We ran PBE+D3 on the (1 1 0) ordered Ge₀.₅Si₀.₅O₂ surface (C222₁, orthorhombic) (15.2 Å film) (remark: doubtful: it includes the strain energy of another functional's geometry) and found that its surface energy γ is 1.03 J m⁻².
When the (0 1 0) Ga₂InP₂As surface (Imm2, orthorhombic) (18.0 Å film) is calculated with PET-OMAD-S (machine-learned potential), the surface energy γ is 0.82 J m⁻².
We ran GGA-PBE on the (101̄0) YSc₂N₃ surface (P3̄m1, trigonal) (11.4 Å film) and found that its surface energy γ is 2.83 J m⁻².
We ran GGA-PBE on the (0 0 1) Al₄SiO₈ surface (C2/m, monoclinic) (22.3 Å film) and found that its surface energy γ is 1.66 J m⁻².
We ran r²SCAN on the (010) surface of CdZnSSe (Pmc21) (21.1 Å film) and found that its surface energy γ is 0.42 J m⁻².
When the (0 0 1) rock salt AlAs surface (13.1 Å film) is calculated with PET-OMat-S (machine-learned potential), the surface energy γ is 0.37 J m⁻².
When the (112̄0) ordered In₀.₅Ga₀.₅P₀.₅As₀.₅ surface (P3m1, trigonal) (4.1 Å film) is calculated with GGA-PBE (remark: doubtful: it includes the strain energy of another functional's geometry), the surface energy γ is 0.42 J m⁻².
When the (100) surface of WGeSi (I4mm) (6.6 Å film) is calculated with WC (remark: doubtful: it includes the strain energy of another functional's geometry), the surface energy γ is 2.58 J m⁻².
We ran DFT-LDA on the (1 1 0) CsKO surface (F4̄3m, cubic) (9.3 Å film) and found that its surface energy γ is 0.23 J m⁻².
When the (11-20) surface of Al4C2Si (R-3m) (5.3 Å film) is calculated with vdW-DF-cx (remark: doubtful: it includes the strain energy of another functional's geometry), the surface energy γ is 1.60 J m⁻².
When the (0 0 1) NaGdO₂ surface (I4₁/amd, tetragonal) (10.6 Å film) is calculated with GGA-PBE, the surface energy γ is 0.63 J m⁻².
When Al (fcc, Fm-3m) is measured, the mean surface energy is 1.1 J/m². When the (0001) dhcp Al surface (16.2 Å film) is calculated with EAM (force field), the surface energy γ is 0.85 J m⁻².
When the (100) surface of Sn2SSe (Pmn21) (4.1 Å film) is calculated with PET-MAD-S 1.6 (machine-learned potential), the surface energy γ is 0.29 J m⁻².
When the (101̄1) hexagonal close-packed Y surface (8.2 Å film) is calculated with MEAM (force field), the surface energy γ is 1.73 J m⁻².
We ran GGA-PBE on the (112̄0) Nb₂AlC MAX phase surface (P6₃/mmc, hexagonal) (4.7 Å film) and found that its surface energy γ is 2.51 J m⁻².
We ran PET-OMat-S (machine-learned potential) on the (101̄0) NiAs-type IrSn surface (P6₃/mmc, hexagonal) (13.8 Å film) and found that its surface energy γ is 1.08 J m⁻².
We ran RPBE on the (111) surface of YSn3 (Pm-3m) (8.0 Å film) (remark: doubtful: it includes the strain energy of another functional's geometry) and found that its surface energy γ is 0.21 J m⁻².
When the (0001) Pt₂Ga₃ surface (P3̄m1, trigonal) (5.3 Å film) is calculated with GGA-PBEsol, the surface energy γ is 1.13 J m⁻².
When the (1 1 0) PbCl₂ surface (Fm3̄m, cubic) (12.2 Å film) is calculated with MACE-MPA-0 (machine-learned potential), the surface energy γ is 0.16 J m⁻².
In experiments on ZrO2 (monoclinic, P21/c), the mean surface energy is 3.4 J/m² (surface enthalpy, anhydrous surface, averaged over facets, calorimetry on nanoparticles). When the (100) surface of ZrO2 (Pca21) (5.3 Å film) is calculated with SevenNet-l3i5 (machine-learned potential), the surface energy γ is 0.95 J m⁻².
We ran GGA-PBEsol on the (10-10) surface of ReRu (P-3m1) (7.1 Å film) (remark: doubtful: it includes the strain energy of another functional's geometry) and found that its surface energy γ is 3.38 J m⁻².
When In (phase not stated) is measured, the mean surface energy is 0.674 J/m² (high temperature, printed temperature unit doubtful). We ran rSCAN on the (0001) In surface (P6₃/mmc, hexagonal) (19.0 Å film) (remark: doubtful: it includes the strain energy of another functional's geometry) and found that its surface energy γ is 0.34 J m⁻².
When the (010) surface of α-ZrSi (Pnma) (7.6 Å film) is calculated with GGA-PBEsol (remark: doubtful: it includes the strain energy of another functional's geometry), the surface energy γ is 2.03 J m⁻².
When the (001) surface of K2MgH2F2 (I4/mmm) (19.9 Å film) is calculated with GGA-PBEsol, the surface energy γ is 0.14 J m⁻².
We ran DFT-LDA on the (0 0 1) Mg₂Zn surface (C2/c, monoclinic) (10.0 Å film) (remark: doubtful: it includes the strain energy of another functional's geometry) and found that its surface energy γ is 0.65 J m⁻².
We ran GGA-PBE on the (112̄0) AgCuCl₂ surface (P3m1, trigonal) (7.9 Å film) and found that its surface energy γ is 0.00 J m⁻².
When the (0 0 1) tetragonal SnF₂ surface (6.1 Å film) is calculated with GGA-PBEsol, the surface energy γ is 0.39 J m⁻².
We ran revTPSS on the (101̄0) MgGeN₂ surface (R3̄m, rhombohedral) (5.1 Å film) (remark: doubtful: it includes the strain energy of another functional's geometry) and found that its surface energy γ is 1.99 J m⁻².
We ran GGA-PBE on the (112̄0) InAl₂Sb₃ surface (P3m1, trigonal) (4.5 Å film) and found that its surface energy γ is 0.37 J m⁻².
Experiment gives GaAs (F-43m) a surface energy of 0.87 J/m² ((110) face, fracture energy, fracture experiments). We ran PET-OMAD-S (machine-learned potential) on the (11-20) surface of wurtzite GaAs (P63mc) (10.0 Å film) and found that its surface energy γ is 0.59 J m⁻².
When the (0001) HfNi₃ surface (R3̄m, rhombohedral) (6.3 Å film) is calculated with GGA-PBEsol, the surface energy γ is 2.44 J m⁻².
When the (112̄0) RuCuAl₄ surface (R3̄m, rhombohedral) (8.1 Å film) is calculated with DFT-LDA, the surface energy γ is 1.60 J m⁻².